DFT results

InGaZnO4 in P2/m, W on In's site next to interstitial O, with its cations ordered, on the In site with 6 O neighbours at a mean 2.19 Å, net spin 0 μB at charge +3 and 1 μB at charge +2, in a metastable form at charge +3 by DD-r2SCAN (remark: a lower electronic state was found; one charge is never the lowest (negative U); such values missed their lab check) → vertical photoluminescence energy for electron capture at charge +3 0.49 eV, vertical photoionisation energy for hole release from charge state +3 3.59 eV
a-SiO2 (4.1 OH/nm²), band of the bend of OH bonded to Si (one mode per cell) at the reacting site after the step O-H* + O-Si(nPr)Cl2* → (O)2Si(nPr)Cl* + HCl (earlier: Si(nPr)Cl3 binds at O-H and loses Cl as HCl), 1.5 nm² per periodic cell by r2SCAN+rVV10 (remark: such values missed their lab check in r2SCAN+rVV10; one small patch, and a learned potential made the glass; the product may have lower forms) → band position (harmonic approximation) 883 cm⁻¹
α-Al2O3 in R-3c, Hf_Al–Zn_Al complex, charge +1, spin 1/2, about C1 symmetry, nucleus: O with 4 Al at 1.86 to 1.99 Å, 2.4 Å from the atom with the most spin by HSE (remark: HSE06, which gave the structure, may spread the hole too far) → ¹⁷O HFC principal value Aii (lowest in magnitude) 2.97 MHz, oxygen-17 hyperfine interaction tensor eigenvalue with the middle absolute value 3.07 MHz, ¹⁷O A-tensor eigenvalue of largest magnitude -42.3 MHz, A_iso^core(¹⁷O) 12.5 MHz
HfO2 (polar orthorhombic Pca2₁) doped with La on 6.25% of the cation sublattice and charge-balanced by vacancies on 1.56% of O sites, (001) film, εxx = εyy = -1%, single SQS cell (Hf30La2O63), lowest unconstrained switching pathway found, 32 f.u. switched by r2SCAN+rVV10 (remark: not checked against measurements) → polarisation switching barrier 39.5 meV per formula unit
diamond (C), Cr_C defect, charge -1, spin 1/2, about D2d symmetry, nucleus: C with 4 C at 1.53 to 1.55 Å, 3.91 Å from the atom with the most spin, mean of 4 alike by DD-PBE0 on HSE06 geometries → carbon-13 contact hyperfine coupling 1.19 MHz, dipolar ¹³C hyperfine coupling constant T (A∥ = a_iso + 2T) 0.43 MHz, spin density integrated over the atom's Voronoi cell 0.001 electrons
cassiterite (SnO2), Ru_Sn defect, charge +1, spin 3/2, about D2h symmetry, nucleus: Sn with 6 O at 2.06 to 2.13 Å, 3.74 Å from the atom with the most spin, mean of 4 alike by DD-PBE0 on HSE06 geometries (remark: the isotropic part lacks core polarization) → isotropic ¹¹⁹Sn hyperfine coupling constant A_iso -9.40 MHz, ¹¹⁹Sn dipolar hyperfine coupling T (A∥ = a_iso + 2T) -1.30 MHz
a-InGaO (In:Ga = 3:1), O atom (bonded to 2 In and 1 Ga; 2.57 Å from the defect) (the lower in coupling of 2 such) at interstitial H (charge +1; as a hydroxyl; nearest metals In at 2.7 Å, In at 2.7 Å, In at 2.8 Å, Ga at 3.1 Å and In at 3.5 Å) by HSE06 on r2SCAN geometries (remark: such values missed their lab check; a learned potential made the glass) → NQCC C_Q for ¹⁷O 4.00 MHz
diamond-cubic Ge, Bi_Ge–V_Ge complex, at the measured lattice, charge 0, spin 1/2, about Cs symmetry, nucleus: Ge with 4 Ge at 2.45 to 2.48 Å, 2.48 Å from the atom with the most spin, mean of 2 alike by PBEsol on HSE06 geometries (remark: probably depends on the cell's size; sensitive to the k-mesh; rough, as it's sensitive to the k-mesh; the isotropic part lacks core polarization) → ⁷³Ge isotropic HF parameter a -6.27 MHz, anisotropic ⁷³Ge hyperfine coupling constant b (A∥ = a + 2b) -2.11 MHz
amorphous indium gallium zinc oxide with an atomic ratio of In:Ga:Zn = 1:4:1, O atom (bonded to 1 In and 2 Ga at 1.84 to 2.23 Å), defect-free quenched configuration #4 by r²SCAN (remark: such values missed their lab check; a learned potential made the glass) → NQCC C_Q for ¹⁷O 5.12 MHz, asymmetry parameter η of the electric field gradient tensor 0.04
HfZrO4 in Pc, Ti_Hf–H_i complex, polar orthorhombic phase, Hf and Zr in alternate (001) planes, charge -3, spin 1, about C1 symmetry, nucleus: Hf with 7 O at 2.06 to 2.23 Å, 3.47 Å from the atom with the most spin by HSE (remark: hardly checked against measurements for such a metal; the isotropic part lacks core polarization) → A_iso(¹⁷⁷Hf) 4.85 MHz, dipolar ¹⁷⁷Hf hyperfine coupling constant T (A∥ = a_iso + 2T) -0.14 MHz
Ti5Si3 in P63/mcm, Mn5Si3-type structure, in tension along [2-1-10], other stresses relaxed by GGA-PBEsol → true tensile stress σ at ε = 1% 2.40 GPa, true tensile stress σ at ε = 2.5% 5.84 GPa, true tensile stress σ at ε = 5% 11.1 GPa, true tensile stress σ at ε = 7.5% 15.7 GPa, true tensile stress σ at ε = 10% 19.8 GPa, true tensile stress σ at ε = 12.5% 23.1 GPa
Me-amd adsorbed on Ru(10-15) precovered with 3.0 O per nm², 1.35 nm² cell, Me-amd: N,N'-dimethylacetamidinate by optB88-vdW//rev-vdW-DF2 (remark: the same calculation in rev-vdW-DF2 missed its lab check on clean surfaces) → formation energy E_f with respect to gaseous CH4, NH3 and H2 2.16 eV, change in adsorbate binding energy from the clean surface (positive = weakened, negative = strengthened) 0.34 eV
rupture of the Si–N linkage upon OH⁻ attack on SiF3–N(SiH3)2 (a molecular model of silicon nitride) in aqueous media, 4 additional explicit H₂O, etchant at 1 mol L⁻¹, associative reaction path by r2SCAN-D4/SMD//B3LYP-D4 (remark: this method missed its lab check; the change with temperature is unreliable; ωB97M-V's Si-N barriers are far below those from measured etch rates) → log10 of the reaction rate per bond in 1/s from the Eyring equation at 80 °C with 1 M etchant 2.8
OH-terminated amorphous HfO2 (6.7 OH nm⁻²), surface Hf atom (bonded to 6 O and H, and to Si of the adsorbate; 1.6 Å below the adsorbate-free surface's top heavy atom) beside intact adsorbed SiH2, at a coverage of 0.84/nm² by PBEsol ΔSCF on r2SCAN+rVV10 geometries (remark: its lab check passed, but had no case like this; one small patch, and a learned potential made the glass; its calibration, in a metal, may not carry over; at best metastable, as a reacted form is lower; a bond of the surface opens; less sure for a transition metal in a compound) → EB(Hf 4f7/2) (adsorbate-free surface E_vac = 0, calibrated to one experimental line) 19.78 eV
wurtzite-phase Al0.67Sc0.33N(0001) layer between two aluminum (111) contacts held at the same potential, 8 cation planes thick, ordered alloy with zigzag chains of the rarer cation, fcc Al strained to fit the film, abrupt single-domain model, polarized from bottom to top, with one N moved from the film's outermost layer into the electrode at the bottom interface, one per 55 Å², neutral cell by RPBE on r2SCAN+rVV10 geometries (remark: not checked against measurements; an electrode reconstructed) → reaction energy for nitrogen transfer from the film into the electrode 1.55 eV
reaction Rh(C2H4)2(Cp)* → Rh(cyclo[CCHCHCHCH])(C2H4)2* + H* on Rh(111) precovered with 7.6 CO per nm², slab cell with a surface area of 1.57 nm² by rev-vdW-DF2 (remark: this method missed its lab check on clean surfaces' barriers; any barrier to entering the layer is left out) → TS energy vs. gas-phase reactant -1.26 eV
aqueous conversion of [Ga(C10H13N2O8)(H2O)] (octahedral, singlet, ligand bound by 2 amine N and 3 carboxyl O, protonated at carboxyl O) to [Ga(C10H13N2O8)] (octahedral, singlet, ligand bound by 2 amine N and 4 carboxyl O, protonated at carboxyl O), balanced by liquid water; ligand, in any protonation state: ethylenediaminetetraacetate by PBE0-D3(BJ)/SMD//B3LYP-D4 with no outer waters (remark: not checked against measurements) → change in standard Gibbs free energy at 25 °C 0.2 kJ/mol
O3 adsorbed on hydroxylated tetragonal SrTiO3(001), SrO-terminated, with 3.3 OH bridging two Sr and 3.3 lattice OH per nm², associative (non-dissociative) adsorption at 0.83 nm⁻² by HSE06-D3//r2SCAN+rVV10 (remark: not checked against measurements; the gap nearly closes, so it's sensitive to the cell and method; the real surface's reconstruction is left out; the surface is metastable, as it has a lower form; at best metastable, as a reacted form is lower in r2SCAN+rVV10) → E_ads (negative for stable adsorption) -0.52 eV
amorphous In-Ga-Zn oxide (In:Ga:Zn = 3:2:1), O atom (neighbours Zn at 1.90 Å (which has 4 O), In at 2.08 Å (5 O), In at 2.10 Å (6 O)), defect-free, quenched sample 6, 1 eV broadening, energy scale calibrated to ZnO's measured peak by LAK with a full core hole on r2SCAN geometries (remark: not checked against measurements; a learned potential made the glass) → O K-edge absorption intensity at the top of peak 1 of 2 (as a cross section) 0.83 Mb, O K-edge XAS intensity at the top of peak 2 of 2 (as a cross section) 0.92 Mb
CuO(cod)* → CuO* + cod* over the Cu(111) slab, cod: 1,5-cyclooctadiene by rev-vdW-DF2 (remark: this method missed its lab check; the saddle has no imaginary mode on a rigid slab) → Ea from the adsorbed reactant 1.14 eV
C2H6 adsorbate on a fluorinated anatase TiO2(101) slab with 5.2 nm⁻² terminal F and 5.2 nm⁻² bridging F, associative (non-dissociative) adsorption at 0.86 nm⁻² by ωB97M-V//r2SCAN+rVV10 (remark: not checked against measurements) → E_ads (negative for stable adsorption) -0.22 eV
decomposition of surface-bound SiH3CH3 to surface-bound SiH2CH3 and H on Si-terminated PtSi(011) (b < a < c) bearing an F precoverage of 5.1 per nm², slab cell with a surface area of 1.58 nm² by harmonic transition-state theory on optB88-vdW//rev-vdW-DF2 (remark: the same calculation in rev-vdW-DF2 missed its lab check on clean surfaces' barriers) → log₁₀(k_−1/s⁻¹), reverse step, per site with θ = 1 for each reacting adsorbate, T = 300 °C 10.0
amorphous In-Ga-Zn oxide (In:Ga:Zn = 5:1:6), O atom (bonded to 3 In at 2.05 to 2.08 Å), defect-free, quenched sample 5 by HSE06 on r2SCAN geometries (remark: such values missed their lab check; a learned potential made the glass) → NQCC C_Q for ¹⁷O 5.53 MHz
4H-SiC in P63mc, Si-site B complexed with Si-site vanadium, 4H polytype, charge -1, spin 1/2, on the hexagonal site of Si and the quasi-cubic site of Si, about C1 symmetry, nucleus: Si with 4 C at 1.87 to 1.90 Å, 3.2 Å from the atom with the most spin by HSE → spin density integrated over the atom's Voronoi cell 0.008 electrons, local s-channel spin population (PAW-sphere projection) 0.003 electrons, Np↑ − Np↓ in the atom's PAW sphere 0.005 electrons
cubic ZnTe, Bi_Te defect by HSE (remark: not checked against measurements) → upper limit of the stable charge-state range 1 e, lower end of the stable charge-state range -1 e
reaction Al(CH3)* → Al* + CH3* on Al/Rh-terminated RhAl(110) precovered with 15.8 Al per nm², slab cell with a surface area of 1.01 nm² by rev-vdW-DF2 (remark: this method missed its lab check on clean surfaces' barriers; the surface itself rearranges) → Ea from the adsorbed reactant 0.86 eV, reverse activation barrier from the separately adsorbed products 0.56 eV
zinc-blende SiGe in F-43m, P on Si's site next to interstitial F, an ordered alloy, charge 0, Cs symmetry, local vibrational mode: the 3rd highest of 7, in a phonon gap by r²SCAN (remark: its lab check passed, but had no case like this) → harmonic wavenumber ν̃ 324 cm⁻¹, harmonic mode frequency ω (64-site supercell, Brillouin zone sampled at one point) 329 cm⁻¹
amorphous Al2O3 on amorphous SiO2, added F atom (bonded to 2 Al at 1.90 to 1.91 Å with an angle of 169°; 2.9 Å into the amorphous Al2O3 from the interface) at an O vacancy with added 2 F (charge 0; 1.8 Å into the amorphous Al2O3 from the interface) in a stack by r2SCAN ΔSCF on HSE06 geometries (remark: atoms' shifts narrowly missed their lab check; one small model of the interface; includes a wider rearrangement of the stack) → F 1s peak position (binding energy, amorphous Al2O3 VBM at zero, calibrated to one experimental peak) 684.70 eV
the reaction Al(C2H5)3* → Al(C2H5)2* + C2H5* on Al-terminated γ-TiAl(110) precovered with 8.8 CH3 per nm², 1.37 nm² cell by optB88-vdW//rev-vdW-DF2 (remark: the same calculation in rev-vdW-DF2 missed its lab check on clean surfaces' barriers; the layer has a lower arrangement that the search missed; the surface itself rearranges; the search may have missed a lower arrangement of the layer; may include a further rebuilding of the surface; the layer is metastable; it binds differently on the clean surface) → ETS(covered) − ETS(clean), both relative to the gas phase 1.92 eV
bare Mo(110) surface, band of the symmetric Mo-C stretch of CH2 bonded to C and two Mo (mixed with the skeletal bend at CH2 bonded to C and three Mo; one mode per cell) at the reacting site after the step Et* → CH2=CH2* + H* (earlier: Et is adsorbed alone), 1.1 nm² per periodic cell by r2SCAN+rVV10 (remark: not checked against measurements; the product may have lower forms) → IR intensity per cell from the dynamic dipole normal to the surface 0.0 km/mol
aqueous cleavage of the Si-O bond of Si(OH)3-OH by water (helped by acetic acid), with 3 extra explicit water molecules and 1 M etchant, via an associative route other than the lowest route identified by PBE0-D3(BJ)/SMD//B3LYP-D4 (remark: this method missed its lab check) → overall free-energy barrier ΔG‡ (25 °C, largest climb from the reactants or any earlier minimum) 70.9 kJ/mol
a-GaZnO (Ga:Zn = 1:5), Zn atom (bonded to 4 O; 2.83 Å from the defect) at interstitial H (charge -1; as a hydroxyl; nearest metals Zn at 2.4 Å, Zn at 2.5 Å, Zn at 2.6 Å, Zn at 2.6 Å and Zn at 2.8 Å) by HSE06 on r2SCAN geometries (remark: such values missed their lab check; a learned potential made the glass; it may ionize in a larger cell; metals trap two of the electrons, and in HSE06 such forms are almost never as stable as charge +1; includes a lasting rearrangement of the glass) → ⁶⁷Zn quadrupole coupling constant (C_Q) -28.3 MHz